First-principles data

reconstructed fluorinated rutile TiO2(110) with terminal and bridging F, after replacing 5.2 O per nm² by 2 F each, 1.15 nm² supercell; r2SCAN+rVV10 (remark: a rebuilt layer, which a real surface needn't reach; from a provisional projection; sensitive to the slab's thickness); mean ICOHP of the intact back bonds to F, O before the modification (lifted surface Ti bonded to 2 F of the added atoms) -3.89 eV; mean ICOHP of the intact back bonds to F, O after the modification (lifted surface Ti bonded to 2 F of the added atoms) -3.42 eV